First-principles data

r²SCAN on HSE06 geometries run on InGaZnO₄ (space group P2/m), substitutional lithium on the zinc site neighboring substitutional hafnium on the indium site, Ga and Zn ordered in rows, charge +1, spin 1/2, on the In site with 6 O at a mean 2.19 Å, about C1 symmetry, nucleus: In with 6 O at 2.16 to 2.23 Å, 4.63 Å from the atom with the most spin (remark: the isotropic part lacks core polarization) finished: Fermi contact hyperfine parameter a of ¹¹⁵In = -23.7 MHz, axial hyperfine parameter b for indium-115 (with A∥ = a + 2b) = 0.60 MHz
DD-PBE0 on HSE06 geometries run on bixbyite In₂O₃, substitutional zinc on the indium site neighboring substitutional fluorine on the oxygen site, charge +1, spin 1/2, on the In site with 6 O at a mean 2.19 Å, about C1 symmetry, nucleus: In with 6 O at 2.17 to 2.22 Å, 2.22 Å from the atom with the most spin (remark: the isotropic part lacks core polarization) finished: Fermi contact hyperfine parameter a of ¹¹⁵In = -72.5 MHz, axial hyperfine parameter b for indium-115 (with A∥ = a + 2b) = -0.51 MHz